First-principles data

RbTl5Br6 (space group C2/m) by r2SCAN+rVV10 => calculated E_g 2.80 eV
tetragonal YZr2InN (space group P4/mmm) by r²SCAN (remark: metallic, and in good metals electrons carry most of the heat) => Pugh's ratio B/G 2.49, longitudinal speed of sound 5.29 km s⁻¹, transverse elastic wave velocity v_t 2.71 km s⁻¹, Debye sound velocity v_D 3.03 km s⁻¹, Debye temperature θ_D 335 K, minimum lattice thermal conductivity 0.82 W/m·K
monoclinic Tl2Np2HfS6 (space group C2/m) by r2SCAN+rVV10 => splitting between the top valence band and the next same-spin band 0.00 eV
monoclinic IrCuZn (space group C2/m) by r²SCAN => second-order elastic constant C46 3.2 GPa
hexagonal Sc3CuAl3Ge2 (space group P-62m) by r²SCAN => unscreened free-electron (Drude) plasma energy 3.52 eV, smallest principal Drude plasma energy ħω_p 2.89 eV, energy of the lowest plasmon mode 16.01 eV, solar-weighted absorptance of an optically thick sample 45 %, light transmittance τ_v of a 10 nm layer 20 %, width of the hyperbolic region 0.00 eV
rhombohedral Cs2Ca(SeO3)2 (space group R-3m) by r²SCAN => basal-plane hole effective mass 16 m₀, hole effective mass along the c axis 2.1 m₀
monoclinic Rb3TbHo2O6 (space group C2/m) by r²SCAN => electron effective mass 0.58 m₀
monoclinic SrCaAl (space group C2/m) by r²SCAN => shear modulus of elasticity 13.7 GPa, modulus of elasticity 34.2 GPa, Poisson's ratio ν 0.25, mass density 2.24 g cm⁻³, inverse volume compressibility 22.5 GPa, universal anisotropy index (5G_V/G_R + K_V/K_R − 6) 0.69
orthorhombic Pd6Zn5Si (space group Immm) by r²SCAN => average net Bader charge per Pd atom -0.50 e, average net Bader charge per Zn atom 0.46 e, average net Bader charge per Si atom 0.68 e
monoclinic La3Ni4Zn2 (space group C2/m) by r²SCAN => density of states at the Fermi level 0.60 per eV per atom
monoclinic La6Sb3P2Te (space group C2/m) by r2SCAN+rVV10 => lanthanum 5d occupation number per atom 2.0, lanthanum 4f occupation number per atom 0.2, normalized first moment of the occupied La 4f projected density of states about E_F -1.83 eV, antimony 5s occupation number per atom 1.5, normalized first moment of the occupied Sb 5s projected density of states about E_F -8.83 eV, antimony 5p occupation number per atom 3.7
orthorhombic Na2BaOsO5 (space group Immm) by r²SCAN => absolute value of the nuclear quadrupole coupling constant of barium 77.6 MHz, highest NQR transition frequency for Ba 38.8 MHz